First-principles data

According to r2SCAN, Mn$_3$Cs$_2$S$_4$ (space group No. 72) has a maximum on-site magnetic moment of 4.13 Bohr magnetons, a saturation magnetic polarisation J$_s$ of 0.00 T and an energy of the lowest non-ferromagnetic order relative to the ferromagnetic state of -273 meV per magnetic atom. According to r2SCAN, BaHfAg4 (space group P2/m) (no spin) has a density ρ of 8.37 g/cm^3, a cohesive energy E$_c$ of 3.48 eV atom⁻¹ and a density of states at the Fermi level of 0.407 per eV per atom.